Al4InGaN6 (Cm) by PET-MAD-S 1.6 (machine-learned potential) -> formation energy per atom -1.22 eV atom⁻¹
SnSeTe, I substituting for Se in a sheet, 25% I by DFT-PBE -> density of states within about 0.4 eV of the Fermi energy 0.324 states/eV per atom
InScY2N4 (R-3m), neutral scandium antisite on the yttrium site, simulation box of 32 atoms by HSE03 -> calculated maximum bandgap in the neighbourhood of the Fermi energy 1.642 eV, calculated occupied-unoccupied gap 1.642 eV
L12 MnPt3(111) slab (Pm-3m), 11.3 Å thin film by DFT-PBE -> density of states within about 0.2 eV of the Fermi energy 0.912 states/eV per atom, degree of spin polarisation around EF 7.38 %, largest local spin magnetic moment μ_spin 4.022 μ_B
ZrNbN2 (P-6m2) by PET-MAD-S 1.6 (machine-learned potential) -> volume 11.3 Å3/atom
3R-MoS2 (R3m), sheet, 4 layers by PBE+D3(BJ) -> me* 0.74 m_e
WMoS2Se2 (Pm), sheet, 1 layer by rev-vdW-DF2 (remark: doubtful) -> electron affinity 4.47 eV
Al2NiTa(100) slab (I-4m2), 3.7 Å thin film by DFT (LDA) -> nearest-neighbor distance averaged over all atoms 2.494 Å, separation of the film's two opposite outermost atomic planes 2.795 Å, closest atom–atom distance 2.458 Å